Calculated properties

Crystal	Symmetry	System	Method	Remark	Result
orthorhombic MnNiGe	Pnma	-	HSE12s	-	density of states within about 0.4 eV of the Fermi level 0.346 states/eV per atom; spin polarisation near the Fermi level -9.15 %; largest spin moment on one atom 4.205 μB
SrAgAl$_2$Si	#44	(100) facet, 8.4 Å thick film	HISS+SOC	doubtful: it includes the strain energy of another functional's geometry	surface energy 1.06 J/m2
NbPd$_5$	#12	substitutional platinum on the palladium site (site 2 of 3), 20% Pt-doped	optB88-vdW	-	density of states within about 0.4 eV of the Fermi level 0.828 states/eV per atom
magnesium carbodiimide	#62	(010) facet, 8.1 Å thick film	HISS	-	electron affinity 1.36 eV
LaCu$_2$SnSb	#67	-	HISS	-	density of states within about 0.4 eV of the Fermi level 0.114 states/eV per atom
NiAgCu$_2$	#139	(100) facet, 9.3 Å thick film	PBEsol	-	theoretical band gap 0.00 eV
Pb$_4$Se$_3$Te	#12	neutral antisite tellurium on the lead sublattice (site 1 of 5), vs. pure elements, 32 atoms/cell	PBEsol	-	defect formation energy 1.81 eV
Cd$_5$SeS$_2$Te$_2$	#8	-	WC	doubtful: it includes the strain energy of another functional's geometry	energy of mixing from Cd5S3Te2 and Cd5Se3Te2 in the Imm2 structure 1.758 meV/atom
Ag$_3$Cu$_2$InSn$_2$	#6	substitutional gold on the silver site (next to 2 Ag, 4 Cu, 2 In and 3 Sn), 1 of 12 replaced	SG4	-	density of states within about 0.4 eV of the Fermi level 0.328 states/eV per atom
Pd9SnPb2	P-3m1	-	r2SCAN	-	energy of formation -0.37 eV/atom
Cs$_2$CeBr$_6$	#164	-	DD-r2SCANH	-	theoretical band gap 3.61 eV
Pd8Zn2Se	P4/mmm	Br substituting for Se, 1 in 4	PBEsol	-	density of states within about 0.4 eV of the Fermi level 0.663 states/eV per atom